We ran transition-state theory on optB88-vdW//r²SCAN+rVV10 on tetrakis(tert-butoxo)hafnium adsorbed on a full inhibitor layer of ethanol (bound by EtOH → C2H5O* + ½ H2; 6.7 per nm²) on bare tungsten(110) (10 Pa gas pressure, 1.48 nm² cell) (remark: not checked against measurements; with estimated vibrations) and found that its log10 of the equilibrium fractional coverage by the intact molecule, ignoring reactions (250 °C) is -7.2.
When bis(ethylcyclopentadienyl)ruthenium adsorbed on a full inhibitor layer of 1,3-dimethylimidazol-2-ylidene (bound by IMe → C5H7N2* + ½ H2; 3.4 per nm²) on bare (100) face of TiN (10 Pa gas pressure, 1.78 nm² cell) is calculated with transition-state theory on r²SCAN+rVV10 (remark: not checked against measurements; its electronic state is in doubt; with estimated vibrations), the log10 of the equilibrium fractional coverage by the intact molecule, ignoring reactions (250 °C) is -7.2.